1. Cs2AuVS4 in Fddd: r2SCAN+rVV10 V–S nearest-neighbor distance 2.18 Å, Au–S nearest-neighbor distance 2.46 Å, Cs–S nearest-neighbor distance 3.43 Å
2. Ba₂NiN₂ (barium nickel nitride) in I4/mmm, no. 139: r2SCAN Ni–N nearest-neighbor distance 1.74 Å, Ba–N nearest-neighbor distance 2.80 Å
3. Sc₄Pt₃Cu intermetallic in R3̄m, no. 166: r2SCAN Sc–Pt nearest-neighbor distance 2.79 Å, Sc–Cu nearest-neighbor distance 2.83 Å
4. BNNiZr in P4/nmm, no. 129: r2SCAN B–N nearest-neighbor distance 1.49 Å, Ni–B nearest-neighbor distance 2.07 Å, Zr–N nearest-neighbor distance 2.22 Å
5. C3H8N4O2S in P21/c: r2SCAN+rVV10 H–N nearest-neighbor distance 1.02 Å, C–H nearest-neighbor distance 1.11 Å, C–O nearest-neighbor distance 1.25 Å, C–N nearest-neighbor distance 1.32 Å, C–S nearest-neighbor distance 1.68 Å
6. CaPd₅Ga₂ intermetallic in Immm, no. 71: r2SCAN Pd–Ga nearest-neighbor distance 2.43 Å, Ca–Pd nearest-neighbor distance 3.23 Å
7. FrNb3O8 in Cmcm: r2SCAN Nb–O nearest-neighbor distance 1.74 Å, Fr–O nearest-neighbor distance 3.11 Å
8. Al₂Li₂N₈OSr₄Ta₂ in P2₁/c, no. 14: r2SCAN Al–N nearest-neighbor distance 1.84 Å, Li–O nearest-neighbor distance 1.84 Å, Ta–N nearest-neighbor distance 1.92 Å, Sr–O nearest-neighbor distance 2.52 Å, Sr–N nearest-neighbor distance 2.58 Å
9. BaRhPdBi₂ intermetallic in P2₁/m, no. 11: r2SCAN+rVV10 Rh–Bi nearest-neighbor distance 2.70 Å, Pd–Bi nearest-neighbor distance 2.75 Å, Ba–Pd nearest-neighbor distance 3.31 Å
10. Fe4NiIr2 in C2/c: r2SCAN nearest-neighbour spacing d(Fe–Fe) 2.42 Å, Fe–Ni nearest-neighbor distance 2.47 Å, Fe–Ir nearest-neighbor distance 2.56 Å
11. K₂PdI₄ (potassium palladium iodide) in I4/mmm, no. 139: r2SCAN+rVV10 Pd–I nearest-neighbor distance 2.64 Å, K–I nearest-neighbor distance 3.60 Å
12. Sc₂NpPuO₈ (scandium neptunium plutonium oxide) in Cmmm, no. 65: r2SCAN+U Np–O nearest-neighbor distance 2.03 Å, Sc–O nearest-neighbor distance 2.10 Å, Pu–O nearest-neighbor distance 2.14 Å
13. Zr₂FeIr intermetallic in Fm3̄m, no. 225: r2SCAN Zr–Fe nearest-neighbor distance 2.82 Å, Zr–Ir nearest-neighbor distance 2.82 Å
14. FePt₄ZnGa₂ intermetallic in P4/mmm, no. 123: r2SCAN Fe–Pt nearest-neighbor distance 2.66 Å, Pt–Ga nearest-neighbor distance 2.66 Å, Pt–Zn nearest-neighbor distance 2.68 Å
15. NbTe₂ (niobium telluride) in R3m, no. 160: r2SCAN+rVV10 Nb–Te nearest-neighbor distance 2.81 Å
16. Ag₂GaGeS₄ in I4̄, no. 82: r2SCAN Ga–S nearest-neighbor distance 2.29 Å, Ge–S nearest-neighbor distance 2.42 Å, Ag–S nearest-neighbor distance 2.54 Å
17. La₃Mg₃PtIn₂ intermetallic in P6̄2m, no. 189: r2SCAN Mg–Pt nearest-neighbor distance 2.96 Å, La–Pt nearest-neighbor distance 3.01 Å, Mg–In nearest-neighbor distance 3.05 Å
18. Hg3Te2IBr in C2/m: r2SCAN+rVV10 Hg–Te nearest-neighbor distance 2.70 Å, Hg–Br nearest-neighbor distance 2.92 Å, Hg–I nearest-neighbor distance 3.26 Å
19. SrAu4Te in F-43m: r2SCAN nearest-neighbour spacing d(Au–Au) 2.85 Å, Au–Te nearest-neighbor distance 3.35 Å, Sr–Au nearest-neighbor distance 3.35 Å
20. CaSc₂HfO₆ (calcium scandium hafnium oxide) in R3, no. 146: r2SCAN Sc–O nearest-neighbor distance 2.04 Å, Hf–O nearest-neighbor distance 2.06 Å, Ca–O nearest-neighbor distance 2.28 Å
21. Na₃Sc₃HfO₈ (sodium scandium hafnium oxide) in R3̄m, no. 166: r2SCAN Hf–O nearest-neighbor distance 2.08 Å, Sc–O nearest-neighbor distance 2.13 Å, Na–O nearest-neighbor distance 2.46 Å
22. Sr₃PrRhO₆ (strontium praseodymium rhodium oxide) in R3̄c, no. 167: r2SCAN Rh–O nearest-neighbor distance 2.10 Å, Pr–O nearest-neighbor distance 2.39 Å, Sr–O nearest-neighbor distance 2.58 Å
23. VFe₃Ga intermetallic in Cmcm, no. 63: r2SCAN nearest-neighbour spacing d(Fe–Fe) 2.45 Å, V–Fe nearest-neighbor distance 2.51 Å, Fe–Ga nearest-neighbor distance 2.54 Å
24. Tl₅RhO₄ (thallium rhodium oxide) in C2/m, no. 12: r2SCAN+rVV10 Rh–O nearest-neighbor distance 2.05 Å, Tl–O nearest-neighbor distance 2.42 Å
25. Mn2Ir5GeB2 in P4/mbm: r2SCAN Ir–B nearest-neighbor distance 2.16 Å, Ir–Ge nearest-neighbor distance 2.56 Å, Mn–B nearest-neighbor distance 2.64 Å
26. Ti₁₀GaSb₆ (titanium gallium antimonide) in P3̄1m, no. 162: r2SCAN Ti–Ga nearest-neighbor distance 2.56 Å, nearest-neighbour spacing d(Ti–Ti) 2.75 Å, Ti–Sb nearest-neighbor distance 2.76 Å
27. Y₂Ru₂Zn₂C (yttrium ruthenium zinc carbide) in C2/m, no. 12: r2SCAN Ru–C nearest-neighbor distance 1.87 Å, nearest-neighbour spacing d(Zn–Zn) 2.52 Å, Y–C nearest-neighbor distance 2.59 Å
28. SrY2Ni9 in R-3m: r2SCAN nearest-neighbour spacing d(Ni–Ni) 2.44 Å, Y–Ni nearest-neighbor distance 2.85 Å, Sr–Ni nearest-neighbor distance 2.89 Å
29. Zr3Te in P21/m: r2SCAN Zr–Te nearest-neighbor distance 2.99 Å
30. Ti₅Nb intermetallic in Amm2, no. 38: r2SCAN Ti–Nb nearest-neighbor distance 2.79 Å, nearest-neighbour spacing d(Ti–Ti) 2.80 Å
31. CuAu₄Zn₅ intermetallic in P4/mmm, no. 123: r2SCAN Cu–Zn nearest-neighbor distance 2.58 Å, Au–Zn nearest-neighbor distance 2.71 Å
32. CoNi intermetallic in Cm, no. 8: r2SCAN nearest-neighbour spacing d(Co–Co) 2.44 Å, nearest-neighbour spacing d(Ni–Ni) 2.45 Å